- Si(111) with coverages θ_H = 2/3 and θ_Cl = 1/3 at strain ε = −3%: DFT-PBEsol grafting energy -0.228 eV per site